LDA run on MnCoFe6Pd2Ni2 [Pm] (remark: doubtful) finished: calculated bandgap energy = 0.00 eV
HSE12s run on GeI2 (germanium diiodide) [P-3m1], ultrathin sheet, 2-layer slab finished: calculated bandgap energy = 2.70 eV